{"compound": "the reaction CH2CCH* → CHCCH* + H* on Ru(10-11)", "method": "harmonic transition-state theory on optB88-vdW//rev-vdW-DF2", "remark": "the same calculation in rev-vdW-DF2 missed its lab check on barriers", "log10 of the rate constant of the forward reaction in s⁻¹ at 200 °C": 9.9, "log10 of the rate constant of the forward reaction in s⁻¹ at 300 °C": 10.5, "log10 of the rate constant of the forward reaction in s⁻¹ at 400 °C": 10.9, "log10(k_rev/s⁻¹) at 300 °C, per site at unit coverages": 6.4}